Calculated properties

formula	symmetry	case	functional	remark	result	experimental value
ordered W0.75Mo0.25O3	Cm	-	r²SCAN	doubtful	CBM effective mass 0.42 mₑ	-
HfPd5Al4	P4/mmm	-	rev-vdW-DF2	doubtful: it includes the strain energy of another functional's geometry	ΔHf -0.83 eV per atom	-
Co4CuIn	F-43m	-	GGA-PBEsol	-	calculated band gap 0.00 eV	-
wurtzite InSb	-	+1.2% [0001] uniaxial strain	HSE12s	-	calculated minimum vertical band gap 0.313 eV; elastic strain energy 1.263 meV per atom; σ (uniaxial, tension positive) 1.054 GPa	unstrained InSb (ZnS type, F-43m): band gap = 0.17 eV (298 K)